Calculated properties

transition-state theory on RPBE with r2SCAN+rVV10's prefactor predicts that Nb_1 on W(100) (remark: the same calculation in r2SCAN+rVV10 missed its lab check on barriers) has a surface-diffusion hop rate per path, second-lowest-barrier direction, 25 °C of 4.7e-23 s⁻¹, a surface-diffusion hop rate per path, second-lowest-barrier direction, 100 °C of 5.1e-16 s⁻¹, a surface-diffusion hop rate per path, second-lowest-barrier direction, 250 °C of 5.3e-08 s⁻¹ and a surface-diffusion hop rate per path, second-lowest-barrier direction, 400 °C of 0.0015 s⁻¹. transition-state theory on PBEsol gives a single Co adatom on Cu(100) with W in a quarter of its top layer (remark: not checked against measurements; a lower site may have been missed; the adatom is metastable, as it's lower once it enters or rearranges the surface; the adatom is partly embedded, or the surface buckles under it; probably depends on the cell's size; the added element's arrangement is assumed; the prefactor is assumed, and may be tenfold off) a surface-diffusion hop rate per path, second-lowest-barrier direction, 25 °C of 50 s⁻¹, a surface-diffusion hop rate per path, second-lowest-barrier direction, 100 °C of 7800 s⁻¹, a surface-diffusion hop rate per path, second-lowest-barrier direction, 250 °C of 2.5e+06 s⁻¹ and a surface-diffusion hop rate per path, second-lowest-barrier direction, 400 °C of 6e+07 s⁻¹. transition-state theory on r2SCAN+rVV10 gives a single Sb adatom on Al(110) (remark: this method missed its lab check on barriers) a surface-diffusion hop rate per path, second-lowest-barrier direction, 25 °C of 0.40 s⁻¹, a surface-diffusion hop rate per path, second-lowest-barrier direction, 100 °C of 130 s⁻¹, a surface-diffusion hop rate per path, second-lowest-barrier direction, 250 °C of 97000 s⁻¹ and a surface-diffusion hop rate per path, second-lowest-barrier direction, 400 °C of 3.8e+06 s⁻¹. transition-state theory on rev-vdW-DF2 predicts that an isolated H adatom on the bare RuO$_2$(110) surface (remark: the same calculation in r2SCAN+rVV10 missed its lab check on barriers) has a surface-diffusion hop rate per path, second-lowest-barrier direction, 25 °C of 9.3e-22 s⁻¹, a surface-diffusion hop rate per path, second-lowest-barrier direction, 100 °C of 6.9e-15 s⁻¹, a surface-diffusion hop rate per path, second-lowest-barrier direction, 250 °C of 4.9e-07 s⁻¹ and a surface-diffusion hop rate per path, second-lowest-barrier direction, 400 °C of 0.011 s⁻¹. transition-state theory on rev-vdW-DF2 with r2SCAN+rVV10's prefactor predicts that a single In adatom on bare NiAl(110) (remark: the same calculation in r2SCAN+rVV10 missed its lab check on barriers) has a surface-diffusion hop rate per path, second-lowest-barrier direction, 25 °C of 5.8e+06 s⁻¹, a surface-diffusion hop rate per path, second-lowest-barrier direction, 100 °C of 6.7e+07 s⁻¹, a surface-diffusion hop rate per path, second-lowest-barrier direction, 250 °C of 1.1e+09 s⁻¹ and a surface-diffusion hop rate per path, second-lowest-barrier direction, 400 °C of 5.1e+09 s⁻¹.